1. tetragonal YZrSi in P4/nmm: r2SCAN interband ε2 at 3 eV 14, interband ε2 at 5 eV 7.1
2. monoclinic La4RuCu in C2/c: r2SCAN interband ε2 at 3 eV 12, interband ε2 at 5 eV 7.2
3. Mn2Fe4Al2C in P4/mmm: r2SCAN interband ε2 at 3 eV 12, interband ε2 at 5 eV 7.6
4. tetragonal RuIrCu in P4/nmm: r2SCAN interband ε2 at 3 eV 19, interband ε2 at 5 eV 5.9
5. rhombohedral ScHf3Al8 in R3m: r2SCAN interband ε2 at 0.5 eV 52, interband ε2 at 0.75 eV 42, interband ε2 at 1 eV 36, interband ε2 at 1.25 eV 33, interband ε2 at 1.5 eV 34, interband ε2 at 2 eV 35
6. NbAu8Al2 in C2/m: r2SCAN interband ε2 at 3 eV 13, interband ε2 at 5 eV 6.6
7. tetragonal SrZn2SnGe in I4mm: r2SCAN interband ε2 at 0.5 eV 15, interband ε2 at 0.75 eV 14, interband ε2 at 1 eV 16, interband ε2 at 1.25 eV 18, interband ε2 at 1.5 eV 22, interband ε2 at 2 eV 24
8. tetragonal NbAu3 in P4/mmm: r2SCAN interband ε2 at 3 eV 15, interband ε2 at 5 eV 8.8
9. rhombohedral Sc2PtZn16 in R3m: r2SCAN interband ε2 at 0.5 eV 143, interband ε2 at 0.75 eV 70, interband ε2 at 1 eV 42, interband ε2 at 1.25 eV 28, interband ε2 at 1.5 eV 21, interband ε2 at 2 eV 20
10. Sc4BiSbSe2 in P2/m: r2SCAN interband ε2 at 0.5 eV 13, interband ε2 at 0.75 eV 16, interband ε2 at 1 eV 11, interband ε2 at 1.25 eV 10, interband ε2 at 1.5 eV 10, interband ε2 at 2 eV 9.0
11. orthorhombic Fe3N in C2221: r2SCAN interband ε2 at 3 eV 15, interband ε2 at 5 eV 7.3
12. tetragonal LaMg2In2 in I4/mmm: r2SCAN interband ε2 at 3 eV 10, interband ε2 at 5 eV 4.7
13. La5Zn2Sn5 in C2/m: r2SCAN interband ε2 at 3 eV 14, interband ε2 at 5 eV 8.9
14. tetragonal TiCuGeAs in P4/nmm: r2SCAN interband ε2 at 3 eV 19, interband ε2 at 5 eV 10
15. Sc2PdSi in Amm2: r2SCAN interband ε2 at 0.5 eV 23, interband ε2 at 0.75 eV 32, interband ε2 at 1 eV 40, interband ε2 at 1.25 eV 29, interband ε2 at 1.5 eV 21, interband ε2 at 2 eV 17
16. tetragonal LaPdCuAl2 in P4/nmm: r2SCAN interband ε2 at 3 eV 6.5, interband ε2 at 5 eV 7.7
17. cubic CaLaIn2 in Fm-3m: r2SCAN interband ε2 at 0.5 eV 14, interband ε2 at 0.75 eV 18, interband ε2 at 1 eV 17, interband ε2 at 1.25 eV 25, interband ε2 at 1.5 eV 22, interband ε2 at 2 eV 29
18. ScAu2Ge in Cmcm: r2SCAN interband ε2 at 3 eV 17, interband ε2 at 5 eV 8.8
19. orthorhombic Sr2ZnGe3 in Fmmm: r2SCAN interband ε2 at 0.5 eV 22, interband ε2 at 0.75 eV 19, interband ε2 at 1 eV 18, interband ε2 at 1.25 eV 11, interband ε2 at 1.5 eV 10, interband ε2 at 2 eV 9.4
20. orthorhombic MgNi12B5 in Immm: r2SCAN interband ε2 at 0.5 eV 113, interband ε2 at 0.75 eV 80, interband ε2 at 1 eV 46, interband ε2 at 1.25 eV 36, interband ε2 at 1.5 eV 30, interband ε2 at 2 eV 20
21. orthorhombic La3YS4 in Cmmm: r2SCAN interband ε2 at 0.5 eV 18, interband ε2 at 0.75 eV 6.6, interband ε2 at 1 eV 3.5, interband ε2 at 1.25 eV 2.2, interband ε2 at 1.5 eV 1.8, interband ε2 at 2 eV 1.9
22. orthorhombic CaYCu10 in Pmmm: r2SCAN interband ε2 at 3 eV 8.0, interband ε2 at 5 eV 5.5
23. tetragonal Ti3MoZn2 in P4/mmm: r2SCAN interband ε2 at 0.5 eV 56, interband ε2 at 0.75 eV 34, interband ε2 at 1 eV 26, interband ε2 at 1.25 eV 23, interband ε2 at 1.5 eV 25, interband ε2 at 2 eV 23
24. LaCoRhAs2 in P4/nmm: r2SCAN interband ε2 at 3 eV 12, interband ε2 at 5 eV 9.6
25. tetragonal Ni4Zn5 in I4/mmm: r2SCAN interband ε2 at 0.5 eV 98, interband ε2 at 0.75 eV 44, interband ε2 at 1 eV 26, interband ε2 at 1.25 eV 20, interband ε2 at 1.5 eV 17, interband ε2 at 2 eV 14
26. trigonal Zr4CBi2N in P-3m1: r2SCAN interband ε2 at 3 eV 13, interband ε2 at 5 eV 11
27. hexagonal YbMnGe in P-62m: r2SCAN interband ε2 at 3 eV 13, interband ε2 at 5 eV 8.2
28. Sr5Mg4Ga in P4/mmm: r2SCAN interband ε2 at 3 eV 5.2, interband ε2 at 5 eV 1.8
29. rhombohedral Pt2CuGe4 in R-3m: r2SCAN interband ε2 at 0.5 eV 76, interband ε2 at 0.75 eV 52, interband ε2 at 1 eV 44, interband ε2 at 1.25 eV 42, interband ε2 at 1.5 eV 28, interband ε2 at 2 eV 16
30. Hf6PtAs2 in P-62m: r2SCAN interband ε2 at 0.5 eV 46, interband ε2 at 0.75 eV 32, interband ε2 at 1 eV 28, interband ε2 at 1.25 eV 25, interband ε2 at 1.5 eV 28, interband ε2 at 2 eV 26
31. cubic Ta4Ru2N in Fd-3m: r2SCAN interband ε2 at 3 eV 18, interband ε2 at 5 eV 14
32. Y4IrZn3 in P4/mmm: r2SCAN interband ε2 at 0.5 eV 57, interband ε2 at 0.75 eV 20, interband ε2 at 1 eV 12, interband ε2 at 1.25 eV 17, interband ε2 at 1.5 eV 18, interband ε2 at 2 eV 14